| crystal | symmetry | system | theory | remark | result |
|---|---|---|---|---|---|
| clean Cu(111) | - | C atom (bonded to 3 H and O; one of 3 alike) of intact adsorbed Si(nPr)(OMe)3, adsorption density 0.67 nm⁻² | RPBE ΔSCF on r2SCAN+rVV10 geometries | its lab check passed, but had no case like this | core-level C 1s binding energy (from the Fermi level, calibrated to one measured line) 286.53 eV |
| ZrO₂ in the tetragonal P42/nmc structure with Fe replacing 6.25% of the cations, charge-balanced by vacancies on 1.56% of the O sites | - | σ = 0, single SQS configuration, Zr₃₀Fe₂O₆₃ | LDA | not checked against measurements | shortest edge of the pseudocubic cell 5.026 Å; middle edge of the pseudocubic cell 5.030 Å; longest edge of the pseudocubic cell 5.095 Å |
| the aqueous oxidation of the Ge-Si bond of Ge(SiH3)F2-SiH3 (a cluster model of SiGe) by HO2⁻ | - | 3 further explicit waters, etchant at 1 mol/L, multistep oxidation | ωB97M-V/SMD//B3LYP-D4 | this method missed its lab check; ωB97M-V's barriers for Ge and SiGe are far above those from measured etch rates | gas-phase electronic part of the Gibbs energy barrier at 25 °C 44.7 kJ/mol; continuum solvation part of the Gibbs energy barrier at 25 °C 19.2 kJ/mol; zero-point part of the Gibbs energy barrier at 25 °C -2.9 kJ/mol; thermal enthalpy part of the Gibbs energy barrier at 25 °C -1.5 kJ/mol; entropic (-TΔS) part of the Gibbs energy barrier at 25 °C 3.3 kJ/mol |
| bare Mo(110) versus methylated amorphous SiO2 (a model of SiOCH), with 2.8 Si-CH3 and 1.4 OH per nm² | - | initial uptake of bis(ethylcyclopentadienyl)ruthenium after the inhibitor pyridine (100 Pa; a layer with a one-molecule gap in each cell wherever it stays), precursor at 10 Pa | transition-state theory on optB88-vdW//r2SCAN+rVV10 (no better than guessing on published processes) | r2SCAN+rVV10 missed its lab check on sticking probabilities; first steps on ideal surfaces, not a film's selectivity; one patch of a glass that a learned potential made; the slab may have a lower form; this approach missed its lab check on selectivity; uptake on Mo(110) may be too high; uptake on SiOCH may be too high | log10 of the uptake rate on Mo(110) over that on SiOCH (250 °C) 10.9; log10 of the uptake rate on Mo(110) over that on SiOCH (350 °C) 8.3 |
| gaseous C2F5CH2OH⁻ | - | doublet, in loosely held pieces, anion of: 2,2,3,3,3-pentafluoro-1-propanol | ωB97X-D3(BJ) | - | shortest C-O distance 1.379 Å; shortest O-H distance 1.179 Å; shortest C-H distance 1.107 Å; shortest C-C distance 1.497 Å; shortest C-F distance 1.339 Å |
| EtOH adsorbed on Si(111), with one H on each top Si atom | - | coverage 0.87 per nm², intact | r2SCAN+rVV10 | - | shortest nonbonded distance from adsorbate H to surface H 2.10 Å |
| wurtzite AlN co-doped with Mg (4.17% of cation sites) and Si (4.17% of cation sites) | - | σ = 0, single SQS configuration, Al₄₄Mg₂Si₂N₄₈ | PBEsol | not checked against measurements | lattice constant a 3.115 Å; lattice constant c 4.987 Å |
| methylated amorphous SiO2 (a model of SiOCH), with 2.8 Si-CH3 and 1.4 OH per nm² | - | reaction O-H* + SiH2(NEt2)2 → O-SiH2(NEt2)* + HNEt2 (SiH2(NEt2)2 = bis(diethylamino)silane), 1.45 nm² cell, gas at 10 Pa | transition-state theory on rev-vdW-DF2//r2SCAN+rVV10 | this method missed its lab check on sticking probabilities; a higher saddle may lie on the way; one patch of a glass that a learned potential made; the slab may have a lower form | Arrhenius activation energy of the reaction from the adsorbed state (250 °C) 0.45 eV; log10 of the rate constant of the reaction from the adsorbed state in s⁻¹ (250 °C) 7.7; log10 of the reverse rate constant in s⁻¹ (250 °C) 8.3; log10 of the reaction probability per collision (250 °C) -3.5 |
| amorphous indium gallium zinc oxide with an atomic ratio of In:Ga:Zn = 4:1:1 | - | Ga atom (bonded to 5 O; 3.67 Å from the defect) at interstitial H (charge +1; as a hydroxyl; nearest metals Ga at 2.5 Å, In at 2.5 Å, In at 2.5 Å, Zn at 2.7 Å and In at 3.3 Å) | HSE06 on r2SCAN geometries | such values missed their lab check; a learned potential made the glass | quadrupole coupling C_Q of ⁷¹Ga -14.4 MHz |
| wurtzite GaN with La on 33.3% of the cation sites | - | (0001) film at -3% biaxial strain, one quasi-random Ga32La16N48 cell | HSE06 on r2SCAN+rVV10 geometries | this method missed its lab check | theoretical band gap (counting any defect levels) 2.38 eV |
| the gas-phase reaction MoOCl4 + B(OH)(OSiH3)2 → MoO(OB(OSiH3)2)Cl3 + HCl | - | second reactant: a molecular model of boron's hydroxyl; surface modeled: silica | ωB97X-D3(BJ) | - | activation entropy at 298 K and 1 bar (from separated reactants, singlet path) -175.7 J/(mol K); zero-point contribution to the activation enthalpy (from separated reactants, singlet path) -11.8 kJ/mol |
| 3-atom Ir cluster on TiN(111), with a full layer of O in the places of the next N, and H on one O in three | - | adsorbed without reacting with the surface | PBEsol | the same calculation in r2SCAN+rVV10 missed its lab check; rests on an intact structure that is metastable against reacting with the surface; an idealized termination | energy of the heaped or upright form less the flat-lying form -0.31 eV |
| rock-salt MgO | - | H interstitial, charge 0, spin 1/2, about Td symmetry, nucleus: Mg with 1 H at 1.87 Å and 6 O at 2.08 to 2.19 Å, 1.87 Å from the atom with the most spin, mean of 4 alike | HSE06 | this charge is never the stable one; the isotropic part lacks core polarization | isotropic ²⁵Mg hyperfine coupling a 1.98 MHz; axial ²⁵Mg hyperfine coupling b (A∥ = a + 2b) -0.73 MHz |
| reaction IrF₂* + H* → IrF* + HF* on the Ir(211) surface | - | - | harmonic transition-state theory on RPBE//rev-vdW-DF2 | - | log10 of the forward rate constant in s⁻¹ (200 °C, per site at unit coverages) 6.8; log10 of the forward rate constant in s⁻¹ (300 °C, per site at unit coverages) 7.9; log10 of the forward rate constant in s⁻¹ (400 °C, per site at unit coverages) 8.7; log10 of the backward rate constant in s⁻¹ (300 °C, per site at unit coverages) 5.4 |
| W | Pm-3n | Al on W's site, the lowest of the inequivalent sites | r2SCAN | not checked against measurements | solution energy (against bulk Al) 0.08 eV |
| rock salt AlN with Ca on 8.33% of the cation sites and O on 8.33% of the anion sites | - | stress-free, one quasi-random Al44Ca4N44O4 cell | r2SCAN+rVV10 | not checked against measurements | lattice constant a 4.110 Å |
| monoclinic ZrO₂ | - | Mg interstitial | HSE06 | a lower state may be missing; a charge may not be stable; this method missed its lab check on levels | emission width at 300 K (hole capture at charge +1) 0.64 eV |
| Ru(101̄1): cyclo[C(CHCH)CHCHCHCHCH]* → cyclo[C(CHC)CHCHCHCHCH]* + H* | - | - | rev-vdW-DF2 | not checked against measurements | reaction energy (each species adsorbed separately) -0.43 eV |
| Rh(hfac)(CO)2 adsorbed on Rh(211) | - | hfac: hexafluoroacetylacetonate | detailed balance with unit sticking on optB88-vdW//rev-vdW-DF2 | the same calculation in rev-vdW-DF2 missed its lab check on binding energies | log10 of the desorption rate constant in s⁻¹ (200 °C) -23.9; log10 of the desorption rate constant in s⁻¹ (300 °C) -16.7; log10 of the desorption rate constant in s⁻¹ (400 °C) -11.6 |
| 4H-SiC | - | B interstitial, most stable configuration of each charge state | DD-r2SCAN | not checked against measurements | relaxation volume (charge +3, Fermi level at the valence band top) 1.5 Å³; relaxation volume (charge +3, Fermi level at the conduction band bottom) 3.0 Å³; slope of the formation energy with tensile biaxial strain in the (001) plane (charge +3, Fermi level at the valence band top) -150 meV/%; slope of the formation energy with tensile strain under uniaxial stress along [100] (charge +3, Fermi level at the valence band top) -60 meV/% |
| body-centered cubic Mo | - | - | TASK | not checked against measurements | Fermi surface area summed over both spins 50.0 Å⁻²; mean Fermi velocity 10.1 ×10⁵ m/s; density of states at the Fermi level 0.525 states/(eV atom) |
| an isolated pair of neutral Cu and Ge atoms | - | lowest electronic state found | scalar-relativistic r2SCAN | - | highest occupied orbital energy (0.6 Å apart) -5.10 eV; highest occupied orbital energy (0.7 Å apart) -6.87 eV; highest occupied orbital energy (0.8 Å apart) -6.95 eV; highest occupied orbital energy (0.9 Å apart) -5.18 eV; highest occupied orbital energy (1 Å apart) -5.37 eV; highest occupied orbital energy (1.1 Å apart) -5.64 eV |
| gaseous RuF4⁺ | - | doublet, cation of: ruthenium tetrafluoride | PBE0-D3(BJ)//ωB97X-D3(BJ) | a ground state's spin is unsure | electronic energy of the quartet relative to the doublet 0.09 eV |
| displacement of 2 H₂O from aqueous [Mn(H₂O)₆]²⁺ by C₆H₅O₇³⁻ to form [Mn(C₆H₅O₇)(H₂O)₄]⁻ | - | ligand, in any protonation state: citrate | PBE0-D3(BJ)/SMD//B3LYP-D4 with no outer waters | the same calculation in ωB97M-V/SMD missed its lab check; the method's mean absolute error on like measurements is 8.8 log units | log10 of the binding constant at 25 °C 15.1 |
| parallel bilayer of PtSe2 on HfSe2 midway between AbC AbC and AbC BcA stacking | - | anion positions in capital letters, lowest plane first, strained to remove the lattice mismatch | rev-vdW-DF2 | not checked against measurements | electrostatic potential step (vacuum above minus below) -23.2 mV |
| one added water molecule (whole or as two hydroxyls) in amorphous In-Ga oxide (In:Ga = 2:1) | - | at a site beside a void where it rests at charge 0 as a whole molecule, with O bonded to In at 2.39 Å, Fermi level at the conduction band minimum, against water vapour | DD-PBE0 | a learned potential made the glass; not checked against measurements, and a related check on crystals missed; without dispersion; one site in one model | formation energy (charge 0) -0.39 eV |
| amorphous In-Zn oxide (In:Zn = 1:5) | - | O atom (bonded to 1 In and 3 Zn at 1.91 to 2.16 Å), defect-free, quenched sample 1 | LAK on r2SCAN geometries | such values missed their lab check; a learned potential made the glass | quadrupole coupling C_Q of ¹⁷O 2.35 MHz |
| two H sitting in one O vacancy of amorphous In-Ga-Zn oxide having In:Ga:Zn = 2:1:3 | - | - | DD-PBE0 | a learned potential made the glass; not checked against measurements | standard deviation over sites of the lowest single-hop barrier (charge 0, H moves among the metals) 0.61 eV |
| gaseous SnF2 | - | - | PBE0-D3(BJ) | - | dipole moment 3.70 D; HOMO energy -8.75 eV; theoretical HOMO-LUMO gap 5.92 eV; zero-point energy 8.3 kJ/mol; standard entropy at 298 K 282 J/(mol K); harmonic wavenumber of the strongest infrared band 585 cm-1 |
| perovskite SrTiO3 | - | (111) film clamped to the lattice of SrNbO3, space group Cc, pseudocubic axes a ≤ b ≤ c | LDA | not checked against measurements; omits the quantum motion that keeps real SrTiO3 non-polar | mean polar displacement of Ti along a 0.099 Å; mean polar displacement of Ti along b 0.076 Å; mean polar displacement of Ti along c 0.072 Å |
| EtOH adsorbed on hydroxylated α-Al2O3(0001), with 15.3 bridging OH per nm² | - | non-dissociative adsorption, θ = 0.73 nm⁻² | r2SCAN+rVV10 | - | shortest hydrogen bond (O-H···O, from the adsorbate's H to the acceptor) 1.65 Å; largest change in O-H bond length on adsorption 0.035 Å; largest change in C-C bond length on adsorption 0.010 Å |
| dissociation step *CCCCC → *CCC + *C2 on the Al-terminated (001) facet of theta-phase CuAl₂ | - | - | optB88-vdW//rev-vdW-DF2 | not checked against measurements; the surface itself rearranges | reaction energy (each species adsorbed separately) 0.29 eV |